First-principles data

Compound, Symmetry, Functional, Remark, Result
rhombohedral Br₆In₂Zr, R-3, rev-vdW-DF2, doubtful, hole mass (harmonic mean over directions) 0.764 m_e
rhombohedral MgMnO₆Sc₂, R-3, DFT-r2SCAN, -, hole mass (harmonic mean over directions) 2.384 m_e; largest spin moment on one atom 2.631 μB
orthorhombic BeHgS₂, Pmn2₁, sX-LDA, -, hole mass (harmonic mean over directions) 0.885 m_e
orthorhombic AsBa₂BiCd, Cmc2₁, DFT-r2SCAN, doubtful: the gap is so narrow that the bands may be inverted, hole mass (harmonic mean over directions) 0.208 m_e
monoclinic BiCsKLaSe₄, P2/m, DFT-PBEsol, doubtful, hole mass (harmonic mean over directions) 0.737 m_e
triclinic Al₂As₂Ga₃InSb₄, P1, DFT-PBEsol, doubtful: the gap is so narrow that the bands may be inverted, hole mass (harmonic mean over directions) 0.061 m_e
Os4Sb4TeS3, P1, MS-PBEl, -, hole mass (harmonic mean over directions) 0.803 m_e
orthorhombic InS₃Sc, Cmc2₁, r2SCAN+D3(BJ), -, hole mass (harmonic mean over directions) 0.633 m_e
trigonal KO₉Rb₂Ta₃, P3m1, AM05, doubtful, hole mass (harmonic mean over directions) 1.392 m_e
monoclinic Ag₂Cu₃F₈, C2/m, DFT-r2SCAN, doubtful, hole mass (harmonic mean over directions) 2.129 m_e
monoclinic AgInMgS₂Se, Cm, DFT-r2SCAN, doubtful, hole mass (harmonic mean over directions) 1.037 m_e
trigonal ILaPt, P-3m1, LDA+SOC, -, hole mass (harmonic mean over directions) 0.664 m_e